DFT results

At the PBEsol on r²SCAN+rVV10 geometries level, an unsupported 6-cation-layer (001) slab cleaved from ferroelectric o-HfO$_{2}$ (Pca21) (c polar, 52 Å² 1×2 cell, 2 × (OH⁻ on the P+ surface, H⁺ on the P− surface), 1 Mg replacing Hf in the outermost cation layer at P−, 1 oxygen vacancy per cell) (remark: the same calculation in r2SCAN+rVV10 missed its lab check; the doped film is only metastable with the dopants in the middle; includes a lasting rearrangement of the host with the dopants in the middle; includes a rearrangement of a face with the dopants in the middle) shows a segregation energy relative to the film centre, negative if favourable of -0.559 eV per Mg.